We ran r2SCAN meta-GGA on Ti₄TaNbP₂ [#38] and found that its density is 7.063 g/cm³, its ⟨d_NN⟩ is 2.522 Å, its length of lattice vector a is 7.684 Å, its unit cell dimension b is 3.420 Å, its c is 9.433 Å and its avg. distance from Ta to its 15 NNs is 3.002 Å.
When Ta₂W₆NbMo [#38] is calculated with r2SCAN meta-GGA, the density is 16.76 g/cm³, the ⟨d_NN⟩ is 2.748 Å, the length of lattice vector a is 3.196 Å, the unit cell dimension b is 4.530 Å, the c is 22.64 Å and the avg. distance from Mo to its 8 NNs is 2.762 Å.
We ran HSE06 hybrid DFT on Ba3CaAu2O4Cl2 [Pm] and found that its density is 5.592 g/cm³, its ⟨d_NN⟩ is 2.351 Å, its length of lattice vector a is 7.231 Å, its unit cell dimension b is 4.153 Å, its c is 9.982 Å and its interaxial angle β in the conventional cell is 103.7 deg.
We ran r2SCAN meta-GGA on Y₂Fe₃RuAs₂P₂ [#5] and found that its density is 7.221 g/cm³, its ⟨d_NN⟩ is 2.378 Å, its length of lattice vector a is 5.551 Å, its unit cell dimension b is 9.831 Å, its c is 5.547 Å and its interaxial angle β in the conventional cell is 90.01 deg.
When Hf₃C [#182] is calculated with r2SCAN meta-GGA, the density is 12.59 g/cm³, the ⟨d_NN⟩ is 2.266 Å, the length of lattice vector a is 5.623 Å, the c is 5.276 Å and the avg. distance from C to its 6 NNs is 2.266 Å.
When Mo₂W₂Cr₉ [#160] is calculated with r2SCAN meta-GGA, the density is 10.21 g/cm³, the ⟨d_NN⟩ is 2.447 Å, the length of lattice vector a is 4.719 Å, the c is 25.99 Å, the avg. distance from W to its 15 NNs is 2.805 Å and the avg. distance from Mo to its 15 NNs is 2.806 Å.
We ran r2SCAN meta-GGA on Fe₃Pt₆MnNi₂ [#12] (remark: not the ground state) and found that its density is 15.06 g/cm³, its ⟨d_NN⟩ is 2.639 Å, its length of lattice vector a is 9.104 Å, its unit cell dimension b is 5.543 Å, its c is 6.615 Å and its interaxial angle β in the conventional cell is 94.08 deg.
When CuAu3Ag2In4Sn2 [Fmm2] is calculated with r2SCAN meta-GGA, the density is 9.713 g/cm³, the ⟨d_NN⟩ is 2.723 Å, the length of lattice vector a is 9.184 Å, the unit cell dimension b is 9.227 Å, the c is 12.64 Å and the avg. distance from Au to its 8 NNs is 2.827 Å.
When TaNb3S8 [Immm] is calculated with r2SCAN meta-GGA, the density is 4.868 g/cm³, the ⟨d_NN⟩ is 2.421 Å, the length of lattice vector a is 6.721 Å, the unit cell dimension b is 8.519 Å, the c is 8.533 Å and the avg. distance from Nb to its 6 NNs is 2.458 Å.
We ran r²SCAN+D3(BJ) on Ta₂Nb₂SeS₁₁ [#6] and found that its density is 5.398 g/cm³, its ⟨d_NN⟩ is 2.472 Å, its length of lattice vector a is 9.465 Å, its unit cell dimension b is 3.393 Å, its c is 9.798 Å and its interaxial angle β in the conventional cell is 106.8 deg.
We ran r2SCAN meta-GGA on Hf2TiVO8 [Imm2] and found that its density is 7.163 g/cm³, its ⟨d_NN⟩ is 1.959 Å, its length of lattice vector a is 6.606 Å, its unit cell dimension b is 6.641 Å, its c is 6.169 Å and its avg. distance from V to its 6 NNs is 1.960 Å.
When K₂PbSnGeSe₄ [#8] is calculated with HSE06 hybrid DFT, the density is 4.861 g/cm³, the ⟨d_NN⟩ is 2.803 Å, the length of lattice vector a is 17.45 Å, the unit cell dimension b is 4.095 Å, the c is 8.584 Å and the interaxial angle β in the conventional cell is 118.0 deg.
We ran DFT (PBEsol) on Na₂NiSe₂ [#36] and found that its density is 4.168 g/cm³, its ⟨d_NN⟩ is 2.574 Å, its length of lattice vector a is 3.499 Å, its unit cell dimension b is 10.74 Å, its c is 11.13 Å and its avg. distance from Ni to its 4 NNs is 2.325 Å.
We ran r2SCAN meta-GGA on V3WO8 [Immm] and found that its density is 6.195 g/cm³, its ⟨d_NN⟩ is 1.923 Å, its length of lattice vector a is 5.851 Å, its unit cell dimension b is 6.467 Å, its c is 6.583 Å and its avg. distance from V to its 6 NNs is 1.970 Å.
When Ga₆PSb₄As [#5] is calculated with HSE06 hybrid DFT, the density is 5.323 g/cm³, the ⟨d_NN⟩ is 2.492 Å, the length of lattice vector a is 13.30 Å, the unit cell dimension b is 5.944 Å, the c is 8.415 Å and the interaxial angle β in the conventional cell is 108.4 deg.
We ran rev-vdW-DF2 on Hf₂Ti₂Te₅SSe₂ [#1] and found that its density is 6.686 g/cm³, its ⟨d_NN⟩ is 2.639 Å, its length of lattice vector a is 7.432 Å, its unit cell dimension b is 7.451 Å, its c is 7.493 Å and its avg. distance from S to its 3 NNs is 2.474 Å.